First-principles data

When Ca$_{5}$LuSi$_{2}$ON (P2$_{1}$/m, #11) is calculated with a learned potential, on a structure that the potential relaxed and DFT didn't, the volume by a learned potential, on a structure that it relaxed and DFT didn't is 20.60 Å³ per atom, the formation energy by a learned potential, on a structure that it relaxed and DFT didn't is -1.276 eV per atom and the energy above rivals by a learned potential, on a structure that it relaxed and DFT didn't is 86 meV per atom.

We ran DD-RSH-CAM with spin-orbit coupling on ScOI (C2/m, #12) and found that its computed band gap is 3.87 eV.

We ran r2SCAN on LiYbCu2P2 (P-3m1) and found that its largest atomic moment is 0.39 μB, its magnetisation is 0.00 T, its size of the spin polarisation at Fermi level is 0.0 % and its lead of parallel spins over the best other order is -8 meV per magnetic atom.

When RbBr$_{3}$ (Cmcm, #63) is calculated with r2SCAN, the electronic permittivity by r2SCAN is 3.95.

When β-GaS (P6$_{3}$/mmc, #194) is calculated with vdW-DF-cx, the density is 3.91 g/cm³ and the energy above competing phases is -85 meV/atom. When it is measured, the density is 3.86 g/cm³ (hexagonal (lamellar)).

We ran GW (G₀W₀@r²SCAN) on Na$_{3}$NbO$_{4}$ (Pmn2$_{1}$, #31) and found that its computed band gap is 6.84 eV.

We ran r2SCAN on NaBO$_{2}$ (Cmc2$_{1}$, #36) and found that its highest vibration at Γ, without the longitudinal shift is 1528 cm⁻¹, its frequency of the strongest Raman line above 50 cm⁻¹ is 1528 cm⁻¹, its scattering efficiency of the strongest Raman line above 50 cm⁻¹ is 14.9 10⁻⁹ per cm and steradian, its scattering efficiency of all the Raman lines above 50 cm⁻¹, longitudinal ones aside is 50.4 10⁻⁹ per cm and steradian and its share of the strongest Raman line in the area of all above 50 cm⁻¹, longitudinal ones aside is 30 %.

When InAlO$_{3}$ (P6$_{3}$/mmc, #194) is calculated with r²SCAN+rVV10, the formation energy is -2.61 eV/atom.